DFT results

Ti$_{3}$Co$_{4}$Cu intermetallic in R$\bar{3}$m was studied in r²SCAN+rVV10, where its density of states within about 0.4 eV of the Fermi level equals 0.721 states/eV per atom.
zirconium titanium nitride (Zr$_{3}$Ti$_{3}$N) in P1 was studied in BEEF-vdW, where its density of states within about 0.4 eV of the Fermi level equals 1.130 states/eV per atom and its energy of mixing from Zr6N and Ti6N in the P-31m structure equals 40.58 meV/atom.
Tungsten substituting for scandium in NiAs-type scandium monotelluride in P6$_{3}$/mmc (25% W-doped) was studied in LDA, where its density of states within about 0.4 eV of the Fermi level equals 0.796 states/eV per atom.
Within r²SCAN+SOC, CaLaPdCu intermetallic in F$\bar{4}$3m is found to have a density of states within about 0.4 eV of the Fermi level of 0.613 states/eV per atom.
Within optB88-vdW, a neutral copper vacancy defect in AuCuNi$_{3}$Sn$_{2}$ intermetallic in P1 (35-atom simulation cell) is found to have a density of states within about 0.4 eV of the Fermi level of 0.684 states/eV per atom.
A neutral Mg vacancy in BaMgZn2Al2 in P-3m1 (24-atom cell) was studied in N12, where its density of states within about 0.4 eV of the Fermi level equals 0.475 states/eV per atom.
Ti substituting for Sc in CrB-type ScSi in Cmcm (1 in 14) was studied in r²SCAN-L, where its density of states within about 0.4 eV of the Fermi level equals 0.532 states/eV per atom.
Within BEEF-vdW, Ti$_{8}$Fe$_{3}$CoIn$_{4}$ intermetallic in P1 is found to have a density of states within about 0.4 eV of the Fermi level of 0.896 states/eV per atom.
Within MGGAC, platinum palladium germanide (Pt$_{2}$PdGe) in C2/m is found to have a density of states within about 0.4 eV of the Fermi level of 0.286 states/eV per atom.
A neutral vanadium-on-hafnium antisite defect (site 3 of 4) in vanadium hafnium tantalum carbide (VHf$_{4}$TaC$_{6}$) in P1 (36-atom simulation cell) was studied in HSE06, where its density of states within about 0.4 eV of the Fermi level equals 0.246 states/eV per atom.
Within PBEsol, silicon substituting for germanium in scandium iridium germanide (Sc$_{4}$Ir$_{7}$Ge$_{6}$) in Im$\bar{3}$m (1/12 substitution) is found to have a density of states within about 0.4 eV of the Fermi level of 0.406 states/eV per atom.
A neutral cobalt-on-titanium antisite defect (13-fold site) in Ti$_{5}$Co$_{2}$ intermetallic in C2/c (28-atom simulation cell) was studied in r2SCAN (remark: doubtful: the average over energy may be far from the value at the Fermi level itself, and can even change the other way), where its density of states within about 0.4 eV of the Fermi level equals 0.896 states/eV per atom.
Within vdW-DF-C09, a neutral antimony vacancy defect in Zr$_{5}$Sb$_{3}$S in P$\bar{3}$1m (54-atom simulation cell) is found to have a density of states within about 0.4 eV of the Fermi level of 0.599 states/eV per atom.
Gold substituting for tantalum (site 1 of 2) in 4Hb-tantalum diselenide in P6$_{3}$/mmc (25% Au-doped) was studied in rVV10, where its density of states within about 0.4 eV of the Fermi level equals 0.694 states/eV per atom.
Within HSE06, HfZr$_{6}$C$_{2}$N$_{5}$ in Imm2 is found to have a density of states within about 0.4 eV of the Fermi level of 0.237 states/eV per atom.
Within r²SCAN+SOC, β-molybdenum diboride is found to have a density of states within about 0.4 eV of the Fermi level of 0.283 states/eV per atom.